Simulation summary

| Formula | Symmetry | System | Theory | Remark | Result |
|---|---|---|---|---|---|
| amorphous In-Ga-Zn oxide (In:Ga:Zn = 1:1:4) | - | O atom (neighbours Ga at 1.88 Å (which has 4 O), Zn at 2.00 Å (4 O), In at 2.21 Å (6 O), Zn at 2.35 Å (4 O)), defect-free, quenched sample 6, 1 eV broadening, energy scale calibrated to ZnO's measured peak | r2SCAN with a full core hole | not checked against measurements; a learned potential made the glass | O K-edge absorption cross section at the 1st of 3 peaks 1.36 Mb; oxygen K-edge photoabsorption cross section at peak 2 of 3 0.64 Mb; σ_abs at the 3rd of 3 O K-edge peaks 0.43 Mb |
| CH3OH(ad) → CH3O(ad) + H(ad) on Mo(110) with toluene precoverage 1.1 nm⁻² | - | 1.75 nm² cell | rev-vdW-DF2 | this method missed its lab check on clean surfaces' barriers | forward barrier Ea,fwd, referenced to the adsorbed reactant 0.24 eV; reverse reaction barrier with respect to separately adsorbed products 1.85 eV |
| bare monoclinic ZrO2(-111) | - | reaction Ti(NMe2)4 → Ti(NMe2)3* + NMe2* (dissociative adsorption), 1.33 nm² cell | r2SCAN+rVV10 | so low a frequency is only rough | lower limit of the transition-state imaginary vibrational frequency 36 cm-1 |
| orthorhombic (Pca2_1) Hf0.5Zr0.5O2(001) ferroelectric capacitor with Ti-terminated TiN(111) electrodes at zero bias | - | 8 cation planes thick, ordered alloy, rock-salt TiN strained to fit the film, abrupt single-domain model, polarization counted from cubic fluorite, with Sc in place of all the outermost cations and 1/2 O removed for each outermost cation at its top interface, polarized toward the top interface | TASK on r2SCAN+rVV10 geometries | not checked against measurements; electrons in the film probably pin an interface's barrier; the film became distorted at an interface; the reference film became distorted at an interface | n-type Schottky barrier shift at the top interface with respect to the stoichiometric case -0.05 eV |
| Hf at the Ru/TiN coincidence phase boundary, (0001) plane of Ru against the Ti-terminated (111) plane of TiN | - | one solute atom per 1.01 nm², matched at 16:13 surface cells, rotated by 13.9°, TiN strained by 0.3% and 0.3% | PBEsol | the same calculation in r2SCAN missed its lab check; an idealized interface, with no sites tried inside the TiN; the conductor would break within itself first | Rice-Wang embrittlement energy per solute atom, signed negative for embrittlers and positive for cohesion enhancers, solute ending up on the TiN fracture surface 2.12 eV |
| MoSi2 | - | step along [001] on the (110) surface, C11b structure, unreconstructed, one layer high | r2SCAN+rVV10 on rescaled PBEsol geometries | this method missed its lab check | isolated-ledge energy per unit length extrapolated from vicinal surfaces with 4.5–11.3 Å wide terraces 154.1 meV/Å |
| the reaction Zr(N(CH3)2)3(Cp)* + H* → Zr(N(CH3)2)2(Cp)* + HN(CH3)2* on Al-terminated D023-ZrAl3(110) | - | - | harmonic transition-state theory on rev-vdW-DF2 | this method missed its lab check on barriers; the saddle is only one stage's, and another may be higher; DFT didn't follow the whole path | log10 of the forward rate constant in s⁻¹ at 200 °C, per site at unit coverages 1.4; log10 of the forward rate constant in s⁻¹ at 300 °C, per site at unit coverages 3.4; log10 of the forward rate constant in s⁻¹ at 400 °C, per site at unit coverages 4.8; 300 °C reverse rate constant per site at unit coverages, log10(k/s⁻¹) -7.4 |
| V_Ge near the interface of a pseudomorphic Si0.5Ge0.5 epilayer on Si(001) | - | 2.1 Å into the Si0.5Ge0.5 from interface 1, at a site bonded to 4 Si | TASK | one site in one model; a nearby site is lower; a lower state of another sort isn't counted; the same calculation in HSE06 missed its lab check | trap energy ET − EV for the 0/-1 transition, with respect to the Si0.5Ge0.5 valence band 0.26 eV |
| P42/nmc-phase ZrO2 whose cation sites are 6.25% Mg and whose O sites are 3.12% vacant, the vacancies compensating the dopant | - | clamped to the polar phase's (111) plane at +2% biaxial strain, in its own lowest orientation, one quasi-random Zr30Mg2O62 cell | HSE06 on r2SCAN+rVV10 geometries | not checked against measurements; the tetragonal cell is distorted, and is tetragonal only on average | calculated E_gap (counting any defect levels) 5.5 eV |
| near-interface Ge dangling bond with two Si and one Ge back-bonds at SiO2 on strain-relaxed Si0.5Ge0.5(001) | - | 0.9 Å into the Si0.5Ge0.5 from interface 1, total charge 0, reaction: Ge• + HF → Ge-F + H | HSE06 | one path at one site in one model; not checked against measurements | reaction energy ΔEr with non-interacting reactants and non-interacting products 1.10 eV |
| reaction Mo((CH3)3CN)2* → Mo(CH3C(CH2)(CH3)N)((CH3)3CN)* + H* on Si-terminated Mo5Si3(110) | - | - | harmonic transition-state theory on rev-vdW-DF2 | this method missed its lab check on barriers | log10 kf(200 °C) in s⁻¹ -1.8; log10 kf(300 °C) in s⁻¹ 0.8; log10 kf(400 °C) in s⁻¹ 2.6; 300 °C reverse rate constant per site at unit coverages, log10(k/s⁻¹) -4.6 |
| the aqueous cleavage of the Zr-O bond of Zr(OH)3-OZr(OH)3 (a cluster model of ZrO2) by HF | - | 6 further explicit waters, etchant at 1 mol/L, a path on which the metal first binds the new group | LC-ωPBE-D3(BJ)/SMD//B3LYP-D4 | this method missed its lab check; the vibrations don't confirm a saddle; includes the metal's uptake of water; the metal may hold too few waters; forms with a further bridge, which can be much lower, were left out | ΔG‡ of TS4 (Zr–O bond scission) measured from the separated reactants at 25 °C -87.7 kJ mol⁻¹ |
| Ti2CN | I41/amd | Ir migration by the vacancy mechanism, an ordered alloy, on Ti's site, paired with a vacancy of Ti | RPBE on r2SCAN geometries | not checked against measurements; activation energies built on it missed their lab check | migration barrier in all three dimensions 3.77 eV; highest saddle-point energy for solute jumps, relative to the most stable solute–vacancy pair 2.74 eV |
| exit-channel complex of the gas-phase SiBr2(CH3)2 + Al(CH3)3 → SiBr(CH3)3 + Al(CH3)2Br ligand exchange | - | singlet | r2SCAN-D4//ωB97X-D3(BJ) | not checked against measurements | relative enthalpy at 298 K (vs. separated reactants) -126.5 kJ mol⁻¹ |
| H interstitial in amorphous In-Ga-Zn-O (In:Ga:Zn = 4:1:1) | - | - | HSE06 | a learned potential made the glass; the activation energy is too high, to judge by measurements | standard deviation over samples of the long-range migration barrier from the deepest site, charge +1 0.27 eV |
| a-SiO2 with a free-OH surface coverage of 1.4 groups/nm² | - | etch step (*O)3Si(OH) + HF(g) + NH3(g) → (*O)2SiF(OH) + *OH + NH3(g) (HF breaking the Si-O back bond, with NH3 as the proton's relay), at the Si that starts bonded to O at 1.62, O at 1.64, O at 1.64 and O at 1.66 Å, whose 1.66 Å bond breaks, 1.45 nm² cell | RPBE//r2SCAN+rVV10 | not checked against measurements; one patch of a glass that a learned potential made; one site of one small amorphous model; the surface is metastable, as it has a lower form | coadsorption energy E_coads of both reactant molecules (negative = bound) -1.15 eV; ΔE (separated reactants → separated products) -1.61 eV; energy of the separated products relative to the separated reactants for the best site found -1.67 eV; energy change on forming the adsorbed products from the separated reactants -2.02 eV; desorption energy of the gas-phase product 0.41 eV |
| InP | F-43m, #216 | ordered alloy with Ge substituting for 1 of 8 In atoms, neutral In7GeP8 cell of symmetry F-43m, in shear on (111) along [11-2], other stresses relaxed | r2SCAN | - | bond distance r_In–P (bond with the largest elongation, shear strain 17.5%) 2.569 angstrom; bond distance r_In–P (bond with the largest elongation, shear strain 21%) 2.579 angstrom; bond distance r_In–P (bond with the largest elongation, shear strain 24.5%) 2.592 angstrom; bond distance r_In–P (bond with the largest elongation, shear strain 28%) 2.607 angstrom; bond distance r_In–P (bond with the largest elongation, shear strain 31.5%) 2.629 angstrom; bond distance r_In–P (bond with the largest elongation, shear strain 35%) 2.660 angstrom |
| amorphous In-Ga oxide (In:Ga = 2:1) | - | O atom (bonded to 1 In and 2 Ga; 3.07 Å from the defect) at an O vacancy (charge 0; the missing O was bonded to 2 In and 2 Ga; nearest metals Ga at 1.6 Å, In at 2.1 Å, Ga at 2.2 Å, In at 2.4 Å and Ga at 3.4 Å) | r2SCAN | not checked against measurements; a learned potential made the glass; the structure isn't a minimum in HSE06; with the core hole its sign may differ | initial-state chemical shift of the O 1s binding energy from its mean in the defect-free film -0.36 eV; defect-induced initial-state shift in the O 1s binding energy of the same atom -0.01 eV |
| Co substitution for Al at the Al-terminated θ-CuAl2(001) ∥ N-terminated WC-type TaN(0001) CSL interface | - | substituting for Al 2.5 Å from the interface plane, one solute atom per 1.08 nm², matched at 3:15 surface cells, rotated by 15°, TaN strained by 0.1% and -3.7% | r2SCAN | not checked against measurements; an idealized interface, with no sites tried inside the TaN | ΔE_seg from a substitutional site in bulk CuAl2 (negative = attractive) -0.65 eV |
| ordinary near-interface As–As bond in Al2O3/In0.5Ga0.5As(001) (As-terminated substrate) | - | 1.2 Å into the In0.5Ga0.5As from interface 1, the upper As-terminated (001) face of In0.5Ga0.5As against Al2O3, total charge 0, reaction: among the atoms of As-As + HCl, a step that breaks As-As and As-H and forms As-As and As-H | HISS | one path at one site in one model; a more direct path may be much lower; not checked against measurements | energy of the transition state with respect to the neutral site plus free HCl 1.05 eV |
| the second intermediate in the aqueous cleavage of the Si-O bond of SiF3-OSi(OH)3 (a cluster model of SiO2) by F⁻ | - | 4 further explicit waters, etchant at 1 mol/L, associative path; at this point: adduct | B3LYP-D4/C-PCM | - | distance between the central Si and the leaving O 1.706 angstrom |
| a shorted capacitor of wurtzite AlN (0001) between Ru(0001) electrodes | - | 8 cation planes thick, hcp Ru strained to fit the film, abrupt single-domain model, with 1/3 N added for each outermost cation at its top interface, polarized toward the top interface, at the interface that the polarization points away from | r2SCAN+rVV10 | not checked against measurements | areal density of N(film)–Ru(electrode) contacts 12.0 per nm²; length of the shortest contact between nitrogen in the film and ruthenium in the electrode 2.17 angstrom; average contact length d_avg from nitrogen in the film to ruthenium in the electrode 2.21 angstrom; areal density of Al(film)–Ru(electrode) contacts 16.0 per nm²; length of the shortest contact between aluminum in the film and ruthenium in the electrode 2.81 angstrom; average contact length d_avg from aluminum in the film to ruthenium in the electrode 2.91 angstrom |
| gaseous GeCl(OH) | - | name: chloro(hydroxo)germanium | binary-encounter-Bethe (BEB) theory on G0W0 levels//ωB97X-D3(BJ) | not checked against measurements | total EI cross section (12 eV) 0.226 Å²; total EI cross section (15 eV) 1.43 Å²; total EI cross section (20 eV) 3.48 Å²; total EI cross section (30 eV) 6.24 Å²; total EI cross section (50 eV) 8.40 Å²; total EI cross section (70 eV) 8.78 Å² |
| monolayer SnS2 on a polar monolayer of α-In2Se3-type In2Te3 | - | 2×2 on √3×√3 cells, rotated by 30°, the polar layer strained to fit, the polar layer's dipole towards SnS2, which lies on its fourfold side | optB86b-vdW | not checked against measurements; rough, as the gap is nearly or fully closed; sensitive to the choice of valence shells | interlayer binding energy per unit area 17.18 meV/Å²; interlayer distance between facing atomic planes 3.420 angstrom |
| Si | - | C interstitial defect, net spin 1 μB at charge +1 and 0 μB at charge 0 | HSE06 | such values missed their lab check | emission linewidth at 0 K for electron capture by the +1 charge state 0.14 eV; full width at half maximum of the emission band at 0 K for hole capture at charge 0 0.14 eV |
| amorphous In-Ga oxide (In:Ga = 3:1) | - | In atom (bonded to 6 O; 3.59 Å from the defect) at interstitial H (charge -1; as H on metal; nearest metals Ga at 1.7 Å, In at 2.0 Å, Ga at 2.6 Å, In at 3.6 Å and Ga at 3.7 Å) | LAK on r2SCAN geometries | such values missed their lab check, which had only other elements; a learned potential made the glass; usually not the lowest form at this charge | ¹¹⁵In quadrupolar coupling constant C_Q -206 MHz |
| amorphous In-Ga-Zn-O (In:Ga:Zn = 2:1:3) | - | Zn atom (neighbours O at 1.93, 1.96, 2.05 and 2.08 Å; nearest metal Zn at 2.94 Å), defect-free, quenched sample 7 | HSE06 ΔSCF on r2SCAN geometries | not checked against measurements; a learned potential made the glass | Zn 2p core-level shift (CLS) from the mean Zn binding energy in the pristine film 0.03 eV |
| Ge-doped Σ13 (320)[001] symmetric tilt grain boundary in fcc Cu | - | one solute atom per 0.69 nm² | r2SCAN | only its sign was checked against measurements | effect of solute on work of separation, per solute atom, Rice-Wang (positive = cohesion-enhancing, negative = embrittling), ground-state solute site on either fracture surface -0.72 eV; change in the Griffith work of interfacial separation due to the solute (most stable site on either fracture surface) -0.17 J/m^2 |
| amorphous gallium zinc oxide with an atomic Ga:Zn ratio of 5:1 | - | 16 O atoms (those within 4 Å of the defect) at an O vacancy with one H 2.4 Å away (charge -1; as H on metal; the missing O was bonded to 2 Ga and 1 Zn; the metals nearest to the vacant site are Ga at 1.5 Å, Zn at 1.7 Å, Ga at 2.1 Å, Ga at 2.6 Å and Ga at 2.9 Å) | r2SCAN | not checked against measurements; a learned potential made the glass; metals trap two of the electrons; without the cell's charged background, about 0.2 eV higher per unit of positive charge | average initial-state O 1s core-level binding energy shift relative to the same atoms in the defect-free structure -0.07 eV |
| GaN | - | defect pair of a vacant N site and O incorporated on the N sublattice, net spin 1 μB at charge +1 and 0 μB at charge 0 | r2SCAN | such values missed their lab check | full width at half maximum of the emission band at 0 K for hole capture at charge 0 0.39 eV |
| reaction Ir(C2H4)2(Cp)* → Ir(C2H4)(Cp)* + C2H4* on Ir(211) precovered with 4.4 CO per nm² | - | 1.82 nm² cell | rev-vdW-DF2 | this method missed its lab check on clean surfaces' barriers; the barrier may be far too high, as the path may not begin at the reactant's lowest pose; any barrier to entering the layer is left out | transition-state energy relative to the gas-phase reactant -2.73 eV |
| amorphous InGaZnO4 with 6.9 OH per nm² | - | Ga atom (bonded to 3 N, and to O of the surface) of intact adsorbed Ga(NMe2)3, coverage 0.86 per nm² | HSE06 ΔSCF on r2SCAN+rVV10 geometries | its lab check passed, but had no case like this; one small patch, and a learned potential made the glass; the surface is metastable, as it has a lower form; a bond of the surface opens | XPS chemical shift of Ga 2p3/2 from the substrate component 0.22 eV |